Calculations on ordered Al0.5In0.5S (space group Pmn2_1, #31) with DFT-PBEsol yield a bulk modulus of 31 GPa.